DFT results

Within rev-vdW-DF2, the dissociation of adsorbed MoOF₄ into adsorbed MoOF₃ and F on Zn-precovered Mo(110) (14.3 Zn atoms per nm²) (in-plane cell area 1.12 nm²) (remark: DFT didn't follow the whole path) is found to have a Mo-F separation at the saddle point for the dissociating bond of 3.21 Å, a transition-state imaginary-mode wavenumber with immobile slab atoms, sign dropped of 23 cm^-1, a net Bader charge of the adsorbate at the transition state of -1.32 e and a ΔZPE‡ (forward) of -0.03 eV.